CaAg₂Zn₂ (I4/mmm), V_Ag (q = 0) defect, vs. pure elements, 25 atoms/cell / PET-OMAD-S (machine-learned potential) / defect formation energy: 0.69 eV
La₂Au₇Al₃ (P2/m), V_Au (q = 0) defect (site 5 of 5), vs. pure elements, 24 atoms/cell / r2SCAN+SOC (remark: doubtful: it includes the strain energy of another functional's geometry) / defect formation energy: 1.14 eV
Sn₂Si₄C₃Ge₃ (Pm), V_Ge (q = 0) defect (site 2 of 3), vs. pure elements, 24 atoms/cell / HSE06 (remark: doubtful: it includes the strain energy of another functional's geometry) / defect formation energy: 0.14 eV
Co₃Sn₄ (R3̄m), V_Sn (q = 0) defect (6-fold site), 28-atom simulation cell, Sn-rich chemical potentials / PBEsol / defect formation energy: 3.72 eV